Calculated properties

Formula	Space group	Case	Method	Remark	Result
monoclinic GaIn3Te2Se2	No. 5	-	DFT-r2SCAN	-	mean atomic volume 30.6 Å³ per atom
willemite-II Si3N4	No. 220	+1% biaxial strain in the (001) plane	GFN1-xTB (tight binding)	-	strain energy 1.944 meV atom⁻¹; average in-plane stress (tensile positive) 2.978 GPa
Na6CTe	P-6m2	-	PET-MAD-S 1.6 (machine-learned potential)	-	mean atomic volume 25.0 Å³ per atom
orthorhombic Ge4Si	No. 74	-0.75% biaxial strain in the (010) plane	DFT-PBEsol	-	unit-cell parameter a 3.953 Å; unit-cell parameter b 4.002 Å; c 27.93 Å; ρ_calc 4.789 g/cc; ⟨dNN⟩ 2.421 Å; minimum first-shell distance around Ge 2.416 Å
cubic WNaO3	-	-	DFT-PBEsol	-	ΔHf -2.18 eV per atom
rhombohedral B4AlNP4	No. 160	-	DFT-PBEsol	without LO-TO splitting	highest-frequency Γ mode without LO–TO splitting 893 1/cm
tetragonal Zr2GeSiO8	No. 82	+1.2% uniaxial strain along [110]	HSE06@PBE	-	calculated Eg (direct) 6.120 eV
orthorhombic CuSbF4	No. 65	-	DFT-PBEsol	doubtful	density of states within about 0.2 eV of the Fermi energy 0.372 states/eV per atom